DFT results

We ran r²SCAN on In substituting for Al in a sheet of AlAsSiS (1 in 12) (remark: doubtful) and found that its VBM depth below vacuum is 6.05 eV.

We ran r²SCAN on the (100) surface of ZrNbSb in Pnma (11.0 Å film) and found that its E_surf is 2.19 J m⁻².

We ran DFT-LDA on As substituting for N in hexagonal Sc3GeN2 in P63/mmc, hexagonal (1 in 12) and found that its mean density of states in a window of roughly ±0.4 eV centred on EF is 0.219 states/eV per atom.

We ran r2SCAN+D3(BJ) on a neutral interstitial H atom in orthorhombic Ta2MoVS8 in Pmm2, orthorhombic (24-atom cell) and found that its largest host-atom relaxation distance is 0.158 Å.

We ran TASK on a 2D sheet of orthorhombic SiAs2 (1 layer) and found that its VBM depth below vacuum is 5.48 eV.

We ran HSE on Pd substituting for Ni (4-fold site) in orthorhombic Ca2Ni3GaSi4 in C222, orthorhombic (1 in 9) and found that its substitution energy is -0.87 eV.

When P substituting for O in rhombohedral Fe2O3 in R-3c, rhombohedral (1 in 24) is calculated with r2SCAN+rVV10, the mean density of states in a window of roughly ±0.4 eV centred on EF is 0.314 states/eV per atom, the spin polarisation near the Fermi level is -83.34 % and the largest on-site spin moment is 4.017 μB.

When a 2D sheet of trigonal HgGaTeI in P3m1, trigonal (1 layer) is calculated with HSE06+D3, the calculated lowest direct bandgap is 2.482 eV and the hole conductivity effective mass (directional harmonic mean) is 2.925 m_e.

We ran PET-OMAD-S (machine-learned potential) on Li substituting for Ti in TiAl2 in I41/amd (1 in 8) and found that its substitution energy is 1.10 eV.

When Mg substituting for In (next to 1 P and 3 Sb) in In2Al3P3Sb2 in R3m (1 in 8) is calculated with HSE (remark: doubtful), the net spin magnetic moment per cell is 0.000 μB and the largest on-site spin moment is 0.000 μB.

We ran r²SCAN on the neutral Si vacancy in tetragonal TaVSi2As2 in P4mm, tetragonal (24-atom cell) and found that its average displacement of first-nearest-neighbor atoms away from the defect site is -0.019 Å and its largest host-atom relaxation distance is 0.086 Å.

We ran r2SCAN50 on the neutral Ca vacancy in cubic CaLa2O4 in Fd-3m, cubic (28-atom cell) (remark: doubtful) and found that its calculated largest energy gap near the Fermi level is 3.854 eV.

When monoclinic RbK2Tl3I6 in C2/m, monoclinic is calculated with GGA-PBEsol (remark: doubtful: it relaxed to a cell whose proportions differ from the given one's by over 8%), the me* is 0.39 m_e.

We ran r²SCAN on the neutral Ca vacancy in cubic Ca6Mg2N in Fm-3m, cubic (36-atom cell) and found that its average displacement of first-nearest-neighbor atoms away from the defect site is 0.227 Å and its largest host-atom relaxation distance is 0.227 Å.

When cubic Ca6PtO8 in Fm-3m, cubic is calculated with GGA-PBEsol, the unit-cell edge length a is 9.410 Å.

We ran PBEsol+D3 on N substituting for S in trigonal Na2CdSTe in P3m1, trigonal (25% N) and found that its net spin magnetic moment per cell is 1 μB and its largest on-site spin moment is 0.818 μB.